DFT results

A Si atom (in SiH2; bonded to 2 H, and to 4 Cu of the surface) of reacted SiH2I2 (split into SiH2 (on Cu) and 2 × I (on Cu)) on Cu(100) (clean surface) (θ = 0.99 nm⁻²) was studied in r2SCAN+rVV10 (remark: other products may be lower), where its min. Si-H bond distance equals 1.49 Å, its distance from Si to its farthest bonded H neighbor equals 1.64 Å, its minimum adsorbate–substrate bond length d(Si–Cu) equals 2.32 Å, its longest Si–Cu bond length to the surface equals 2.34 Å and its height along the surface normal, measured from the adsorbate-free slab's topmost heavy atom equals 1.5 Å.